DFT results

compound; symmetry; case; functional; remark; result
CdZn₃S₂Se₂; P3m1, #156; -; HSE06 hybrid DFT; -; theoretical band gap Eg 2.42 eV
TiCu₂Al; Fm3̄m, #225; biaxially strained by +2% in the (110) plane; EAM (force field); without LO-TO splitting; highest Γ-point phonon frequency 243 cm⁻¹
ZnTiO3; P-1; +2% biaxial strain in the (001) plane; r2SCAN meta-GGA; -; volume per atom 14.4 A^3/atom
NaTlS; P3m1; -; r2SCAN meta-GGA; -; "lowest zone-center optical phonon frequency (negative if imaginary) 99.86 cm⁻¹; direction-averaged optical dielectric constant 5.723; long-wavelength refractive index n∞ averaged over polarisation directions 2.392; Δn (ne − no) -0.197"